DFT results

α-Al2O3 [R-3c], P on Al's site, charge +1, spin 1/2, about C3 symmetry, nucleus: Al with 6 O at 1.84 to 1.96 Å, 3.17 Å from the atom with the most spin, mean of 3 alike by r²SCAN on HSE06 geometries (remark: this charge is never the stable one) -> ²⁷Al CQ 4.26 MHz, spin-up minus spin-down electron count in the atom's Voronoi cell 0.002 electrons
SiH2(NHtBu)2 adsorbed on bare AlN(10-10), coverage 0.59 per nm², intact by ωB97M-V//r²SCAN+rVV10 (remark: not checked against measurements; partly dissociated, with a bond stretched by over 18%) -> energy of adsorption, negative when adsorption is favorable -4.70 eV
amorphous Si₃₆F₈O₆₈ representing fluorosilicate glass (SiOF) with 7 at.% F, reaction Si-F + HF → Si-F + HF of one molecule with one Si-F bond, single 1.58 Å bond chosen as typical, d(Si–F) = 1.58 Å and d(Si–O) = 1.60, 1.61, 1.61 Å at the attacked Si, leaving F coordinated to 1 Si by rev-vdW-DF2 on r²SCAN+rVV10 geometries (remark: the same calculation in r2SCAN+rVV10 missed its lab check on reaction energies; the glass is a bond-switching model; an exchange, so it measures only a rearrangement of the glass) -> energy change on reaction (starting from the free gas and the empty glass, by-product lost to the gas phase, negative if energetically favoured) 0.00 eV
c-Si, tellurium substitutional, μ_tot(q = +1) = 1 μB, μ_tot(q = 0) = 0 μB by HISS + one-dimensional multiphonon theory with HSE06 coupling (remark: from an extrapolated curve; other routes probably dominate; such values missed their lab check badly, and real capture can be far faster) -> direct multiphonon electron capture cross-section at 300 K, charge state +1 6e-15 cm²
sinoite (Si₂N₂O), vacancy on the oxygen sublattice next to substitutional carbon on the nitrogen site, charge 0, spin 1/2, about C1 symmetry, nucleus: Si with 1 O at 1.63 Å, 2 N at 1.72 to 1.73 Å and 1 C at 1.81 Å, 1.81 Å from the atom with the most spin by DD-PBE0 on HSE06 geometries (remark: the isotropic part lacks core polarization) -> ²⁹Si a_iso 36.7 MHz, anisotropic part b of the silicon-29 hyperfine interaction (where A∥ = a + 2b) -1.26 MHz
adatom on Co(0001), reaction Co(PF3)* → Co(PF3)(g) at the added Co atom (originally bonded to 3 Co), surface unit cell of 1.31 nm² by rev-vdW-DF2//r²SCAN+rVV10 (remark: not checked against measurements; a state may be metastable; another spin state is close in energy) -> energy to desorb the etch product 3.64 eV
the gas-phase reaction Mo(N(CH3)2)4 + cyclo[CH2SiH2CH2SiH2] → Mo(CH2SiH2CH2SiH2N(CH3)2)(N(CH3)2)3, second reactant: a molecular model of a carbosilane ring of two Si; surface modeled: a low-k organosilicate by transition-state theory with Eckart tunneling on r²SCAN-D4//ωB97X-D3(BJ) (remark: not checked against measurements; another of the model's groups binds in the highest saddle, which may lie too low) -> log10 k_HPL at 100 °C (k in cm³/molecule/s) -25.0, log10 k_HPL at 200 °C (k in cm³/molecule/s) -23.1, log10 k_HPL at 300 °C (k in cm³/molecule/s) -21.9, log10 k_HPL at 400 °C (k in cm³/molecule/s) -21.0
β-Si3N4(0001) with 6.0 NH2 and 6.0 NH per nm², band of the symmetric N-H stretch of weakly hydrogen-bonded NH2 bonded to Si (the higher in wavenumber of 2 such; 3 modes per cell) at the reacting site after the step N-H* + MoCl5 → N-MoCl4* + HCl, 1.5 nm² cell by PBEsol (remark: not checked against measurements; the product may have lower forms) -> surface-normal component of the infrared intensity per cell 31 km/mol
H_i near the a-HfO₂/a-InGaZnO₄ interface, site in a-HfO₂ at 0.3 Å from interface no. 1, bound to 1 O in the +1 state and to 1 In plus 1 Zn in the -1 state by TASK (remark: one site in one model; a metastable level in HSE06; its depth differs with its charge; the same calculation in HSE06 missed its lab check) -> Fermi level above the amorphous InGaZnO₄ VBM at which charge states 0 and -1 have equal formation energy 0.25 eV
W(NtBu)2(NMe2)2 adsorbed on a free monolayer of MoS2, intact molecule, surface coverage 0.72 nm^-2 by RPBE-D3//r²SCAN+rVV10 (remark: not checked against measurements) -> energy of adsorption, negative when adsorption is favorable -0.96 eV
t-ZrO₂, substitutional gallium on the zirconium site by DD-RSH-CAM -> r_min(Ga–O), charge state q = +1 1.86 Å, displacement of Ga from the lattice site in charge state +1 0.47 Å, r_min(Ga–O), charge state q = -1 1.90 Å, displacement of Ga from the lattice site in charge state -1 0.00 Å, r_min(Ga–O), charge state q = -3 2.41 Å, displacement of Ga from the lattice site in charge state -3 0.00 Å
asymmetric 43.2° grain boundary (5 -8 4)/(-10 -2 1) (Σ35) in bcc Mo by r2SCAN (remark: not checked against measurements) -> EGB 2.04 J/m²
a-InGaZnO₄ obtained at a quenching rate of 270 K ps⁻¹, Zn atom (bonded to 4 O and 1 H; to 5 O without the defect; 1.93 Å from the defect) at an O vacancy holding one H (charge +1; as H on metal; the missing O was bonded to 2 In and 2 Zn; nearest metals Zn at 1.7 Å, Zn at 2.0 Å, In at 2.1 Å, In at 3.0 Å and In at 3.5 Å) by HSE06 on r²SCAN geometries (remark: such values missed their lab check; a learned potential made the glass) -> ⁶⁷Zn quadrupolar coupling constant C_Q 24.5 MHz
substitutional Sn on the Si site 3.1 Å below the Ni-terminated δ-Ni₂Si(100) surface, b < a < c setting by RPBE on rescaled rev-vdW-DF2 geometries (remark: the same calculation in rev-vdW-DF2 missed its lab check on pure metals) -> seg. energy (ref. like site at depth 3.5 Å, negative favors this site) 0.03 eV
clean (-111) surface of monoclinic HfO₂, ordered monolayer of the phosphonic acid C6H7O3P (R-PO(OH)2 → RPO3H* + H*, R = phenyl, H* on a surface anion), molecules packed at 2.29 per nm², 1 to a cell by r²SCAN+rVV10 on rev-vdW-DF2 geometries (remark: not checked against measurements; protons moved, so the layer isn't quite the equation's product) -> average reaction energy per adsorbate (uncoated surface and gas as reference, negative = favourable) -4.19 eV
NiAl [Pm-3m], neutral Ni vacancy by RPBE on r²SCAN geometries (remark: not checked against measurements) -> defect formation energy with the Ni chemical potential set to bulk Ni 1.04 eV
anatase (TiO₂), substitutional iron on the titanium site, charge -2, spin 2, about D2d symmetry, nucleus: Ti with 6 O at 1.83 to 2.00 Å, 3.75 Å from the atom with the most spin, mean of 4 alike by HSE06 (remark: hardly checked against measurements for such a metal) -> smallest-magnitude principal value of the ⁴⁷Ti hyperfine tensor -0.10 MHz, principal titanium-47 hyperfine parameter of intermediate magnitude -0.55 MHz, principal titanium-47 hyperfine parameter of greatest magnitude -0.70 MHz, core spin-polarisation contribution to the ⁴⁷Ti Fermi contact term 0.11 MHz
gas-phase dissociation AlMe2(CH2SiMe3)⁺ → AlMe2⁺ + CH2SiMe3 by ωB97M-V//ωB97X-D3(BJ) (remark: not checked against measurements) -> ΔE_diss(0 K) 1.49 eV
ZrCuGa [P6₃/mmc, hexagonal] by r2SCAN (remark: the lattice has imaginary phonons at 295 K in one or more functionals) -> unit-cell parameter a 4.202 Å, c-axis lattice parameter 6.460 Å
SiC [P6₃mc, hexagonal], interstitial lithium at a double Shockley-type stacking fault on (0001), (6,2) in Zhdanov notation,, polytype 4H, Zhdanov numbers along the outward normal of the Si face, net charge +1 by HSE06 on r²SCAN geometries (VASP) (remark: not checked against measurements; uncertain by about 0.01 eV from the potential step across the fault) -> ΔE_seg (most stable site in or adjacent to the polar fault vs. the side where the guest is lower in energy, < 0 if bound) 0.009 eV
Ru(0001), with a quarter layer of O in hcp hollows (2×2), N atom (bonded to 3 C, and to Ru of the surface; one of 2 alike) of intact adsorbed 1,3-dimethylimidazol-2-ylidene, coverage 0.99 per nm² by r²SCAN+rVV10 (remark: a bond of the surface opens) -> shortest N–C bond 1.43 Å, longest N-C bond distance 1.47 Å, r(N_ads–Ru_surf) 2.15 Å, vertical offset Δz from the highest non-H atom of the pre-adsorption surface 0.9 Å
Al₃Nb [I4/mmm, tetragonal], random distribution of Al on the Nb sublattice, 12.0 point defects per 100 sites of the D0₂₂ lattice, corresponding to 48% of the niobium sites by PBEsol (remark: a cell changed shape, which a film might not allow) -> g(EF), electronic density of states per atom at the Fermi level 0.37 states/(eV atom)
Gd,Ce-codoped polar orthorhombic (Pca2_1) HfO₂ with Gd on 12.5% and Ce on 6.25% of the cation sites and compensating vacancies on 3.12% of the O sites, 0 GPa, Hf₂₆Gd₄Ce₂O₆₂ quasirandom supercell, single configuration by r2SCAN (remark: not checked against measurements; the polar phase is strongly distorted) -> B_VRH 207 GPa, modulus of rigidity (Hill average) 87 GPa
bare W(110), reaction Mo(PhEt)2 → C16H19Mo* + H* (by C-H scission; Mo(PhEt)2 = bis(ethylbenzene)molybdenum) at a full inhibitor layer of bis(dimethylamino)dimethylsilane (bound by SiMe2(NMe2)2 → SiC4H12N* + C2H6N*; 1.3 per nm²), less one molecule per cell,, 1.48 nm² cell, gas at 10 Pa by transition-state theory on optB88-vdW//r²SCAN+rVV10 (remark: not checked against measurements; a structure isn't fully relaxed; with estimated vibrations) -> log10 of the reaction probability per impingement at T = 250 °C 0.0
the gas-phase dissociative ionization e⁻ + SiMeCl3 → SiCl3 + CH3⁺ + 2 e⁻ by B2GP-PLYP-D3(BJ)//ωB97X-D3(BJ) (remark: not checked against measurements) -> thermochemical threshold Eth(0 K) 13.70 eV
carbon at the coincidence-lattice interface between the (110) face of Mo and the (001) face of TiN, 0.84 nm² of interface per solute atom, surface cell ratio 12:10, relative rotation 26.2°, residual TiN strain -1.9% / -4.1% by r2SCAN (remark: not checked against measurements; an idealized interface, with no sites tried inside the TiN) -> E_seg,min (from a bulk Mo interstitial site, negative if bound) -2.68 eV
cubic SrTiO₃, substitutional lanthanum on the titanium site, each chemical potential set to the energy per atom of the pure element by r²SCAN with HSE06 band edges (remark: not converged with the cell's size; not checked against measurements) -> formation energy with the Fermi level at midgap 4.48 eV, favoured charge state with the Fermi energy at the middle of the band gap -1 e
α-quartz GeO₂, interstitial hydrogen atom, charge +1, atom: O with 1 H at 1.00 Å and 2 Ge at 1.88 to 1.90 Å, 1.0 Å from the defect by HSE06 ΔSCF on r²SCAN geometries (remark: such values missed their lab check) -> ΔEB(O 1s) relative to the perfect crystal 3.16 eV
electron-impact ion-pair formation from gas-phase BH₂(SiH₃) yielding BH₂⁺ and SiH₃⁻ by ωB97M-V//ωB97X-D3(BJ) (remark: not checked against measurements) -> thermochemical threshold Eth(0 K) 10.43 eV
carbon atom replacing tellurium in a free-standing 2H-MoTe₂ monolayer by rev-vdW-DF2 (remark: a lower bound, as the guest's own compounds aren't counted; not checked against measurements) -> zero-charge formation energy under molybdenum-rich conditions, with carbon from graphite 2.06 eV, zero-charge formation energy under tellurium-rich conditions, with carbon from graphite 2.33 eV
GeSi3 [P-4m2], interstitial Co, an ordered alloy by r2SCAN (remark: may be far off, from a poor partition) -> QTAIM charge of the Co atom with the defect in the +1 charge state 0.30 e, QTAIM charge of the Co atom with the defect in the 0 charge state 0.10 e
O substituting for one Pt atom at a depth of 2.3 Å in Pt(111), O displaced from the lattice site after relaxation by rev-vdW-DF2 (remark: metastable, as the impurity lies over 1 eV lower away from the site) -> O height above the topmost atoms of the clean surface -2.71 Å, O offset from the lattice site 1.45 Å, d_min(O–Pt) 1.99 Å, q_Bader(O) -0.66 e, largest atomic displacement in the host lattice 0.26 Å